DFT results

Task: estimate the ωB97X-D3(BJ) result for the gas-phase ligand exchange Ga(CH3)3 + Si(CH3)3(N(CH3)2) → Ga(N(CH3)2)(CH3)2 + Si(CH3)4.
Answer: activation entropy at 298 K and 1 bar relative to the separated reactants on the singlet surface -240.4 J/(mol K) and zero-point energy of the singlet transition state relative to the separated reactants 16.0 kJ/mol

Task: estimate the ωB97X-D3(BJ) result for the gas-phase protolysis Si(CH3)2(OCH3)2 + CH3OH → Si(CH3)(OCH3)3 + CH4.
Answer: activation entropy at 298 K and 1 bar relative to the separated reactants on the singlet surface -184.2 J/(mol K) and zero-point energy of the singlet transition state relative to the separated reactants -1.8 kJ/mol